DFT results

r2SCAN meta-GGA gives ruthenium at the [1-10] tilt Σ11 (113) symmetric coincidence-site-lattice grain boundary in FCC Ir (one solute per 0.86 nm² of boundary area) (remark: this method missed its lab check) a ΔE_seg for the most stable segregation site, bulk Ir substitutional reference (negative = attractive) of -0.01 eV.